{"compound": "Y₂RuPtZn", "space_group": "Imm2, #44", "method": "PET-OMat-S (machine-learned potential)", "shear modulus (VRH average) [GPa]": 34.29, "Young's modulus (Voigt–Reuss–Hill average) [GPa]": 93.00, "ν (Hill average)": 0.356, "polycrystalline longitudinal sound velocity [km/s]": 4.179, "transverse acoustic velocity vT in polycrystalline form [km/s]": 1.977, "Debye temperature derived from elastic moduli [K]": 242.3}
{"compound": "PbMg₄Te₂SSe₂", "space_group": "Cm, #8", "method": "PET-OMAD-S (machine-learned potential)", "shear modulus (VRH average) [GPa]": 31.20, "Young's modulus (Voigt–Reuss–Hill average) [GPa]": 78.14, "maximum zone-centre phonon frequency ω_max of the modelled cell [cm-1]": 247.8, "mixing energy relative to PbMg₄S₃Se₂ and PbMg₄Te₃Se₂ in the C2/m structure [meV atom⁻¹]": 24.24, "ν (Hill average)": 0.252, "polycrystalline longitudinal sound velocity [km/s]": 4.210}
{"compound": "Co₃Ga₂Al", "space_group": "P4/mmm, #123", "method": "PET-OMat-S (machine-learned potential)", "shear modulus (VRH average) [GPa]": 71.77, "Young's modulus (Voigt–Reuss–Hill average) [GPa]": 189.0, "C11 [GPa]": 217.3, "C12 [GPa]": 151.1, "C13 [GPa]": 147.2, "C33 [GPa]": 224.1}
{"compound": "Zn4SiGeO8", "space_group": "F-43m", "method": "rigid-ion Morse (force field)", "shear modulus (VRH average) [GPa]": 95.95, "Young's modulus (Voigt–Reuss–Hill average) [GPa]": 246.1, "C11 [GPa]": 284.1, "C12 [GPa]": 140.6, "C44 [GPa]": 116.6, "ν (Hill average)": 0.282}
{"compound": "Sr4Se3S", "space_group": "Pm-3m", "method": "PET-OMat-S (machine-learned potential)", "shear modulus (VRH average) [GPa]": 28.46, "Young's modulus (Voigt–Reuss–Hill average) [GPa]": 69.79, "maximum zone-centre phonon frequency ω_max of the modelled cell [cm-1]": 158.5, "mixing energy relative to SrS and SrSe in the Fm3̄m structure [meV atom⁻¹]": 10.19, "ν (Hill average)": 0.226, "polycrystalline longitudinal sound velocity [km/s]": 4.363}
{"compound": "Al₃In₃P₄As₂", "space_group": "P3m1, #156", "method": "PET-OMAD-S (machine-learned potential)", "shear modulus (VRH average) [GPa]": 32.39, "Young's modulus (Voigt–Reuss–Hill average) [GPa]": 83.91, "C11 [GPa]": 116.8, "C12 [GPa]": 46.66, "C13 [GPa]": 39.21, "C33 [GPa]": 131.5}
{"compound": "Sr₃CaRuN₄", "space_group": "P1, #1", "method": "SevenNet-0 (machine-learned potential)", "remark": "doubtful: it relaxed to a cell whose proportions differ from the given one's by over 8%", "shear modulus (VRH average) [GPa]": 15.15, "Young's modulus (Voigt–Reuss–Hill average) [GPa]": 40.66, "maximum zone-centre phonon frequency ω_max of the modelled cell [cm-1]": 573.0, "mixing energy relative to Ca₄RuN₄ and Sr₄RuN₄ in the P1̄ structure [meV atom⁻¹]": -4.360, "ν (Hill average)": 0.342, "polycrystalline longitudinal sound velocity [km/s]": 3.652}
{"compound": "CoFeSb", "space_group": "P4/nmm, #129", "method": "PET-OMat-S (machine-learned potential)", "shear modulus (VRH average) [GPa]": 32.26, "Young's modulus (Voigt–Reuss–Hill average) [GPa]": 86.88, "C11 [GPa]": 112.6, "C12 [GPa]": 66.05, "C13 [GPa]": 90.34, "C33 [GPa]": 173.9}
{"compound": "Zn₃SeTeS", "space_group": "Cc, #9", "method": "Stillinger-Weber (force field)", "shear modulus (VRH average) [GPa]": 34.17, "Young's modulus (Voigt–Reuss–Hill average) [GPa]": 89.91, "maximum zone-centre phonon frequency ω_max of the modelled cell [cm-1]": 430.3, "mixing energy relative to Zn₃SeTe₂ and Zn₃SeS₂ in the Cc structure [meV atom⁻¹]": 17.20, "ν (Hill average)": 0.316, "polycrystalline longitudinal sound velocity [km/s]": 5.005}
{"compound": "Ag₇Al", "space_group": "Fm3̄m, #225", "method": "PET-OMat-S (machine-learned potential)", "shear modulus (VRH average) [GPa]": 25.16, "Young's modulus (Voigt–Reuss–Hill average) [GPa]": 69.11, "C11 [GPa]": 108.3, "C12 [GPa]": 82.22, "C44 [GPa]": 39.04, "ν (Hill average)": 0.373}
{"compound": "CdZn7S6Se2", "space_group": "P3m1", "method": "PET-OMAD-S (machine-learned potential)", "shear modulus (VRH average) [GPa]": 29.57, "Young's modulus (Voigt–Reuss–Hill average) [GPa]": 77.78, "C11 [GPa]": 110.9, "C12 [GPa]": 53.33, "C13 [GPa]": 42.47, "C33 [GPa]": 132.4}
{"compound": "Ca₆SnPbNF", "space_group": "F4̄3m, #216", "method": "PBEsol", "shear modulus (VRH average) [GPa]": 40.03, "Young's modulus (Voigt–Reuss–Hill average) [GPa]": 94.08, "maximum zone-centre phonon frequency ω_max of the modelled cell [cm-1]": 421.8, "mixing energy relative to Ca₆Pb₂NF and Ca₆Sn₂NF in the Fm3̄m structure [meV atom⁻¹]": 0.309, "ν (Hill average)": 0.175, "polycrystalline longitudinal sound velocity [km/s]": 4.845}